An O atom (bonded to 1 In and 2 Ga; to 1 In and 3 Ga without the defect; 2.06 Å from the defect) at an O vacancy holding two H (charge 0; as two H on metals; the missing O was bonded to 2 Ga and 1 Zn; nearest metals Ga at 1.9 Å, Zn at 2.1 Å, Ga at 2.5 Å, Ga at 3.1 Å and Zn at 3.4 Å) in glassy InGaZnO₄ was studied in LAK on r²SCAN geometries (remark: such values missed their lab check; a learned potential made the glass; the sign means little, as η is near 1), where its quadrupole coupling C_Q of ¹⁷O equals -3.46 MHz.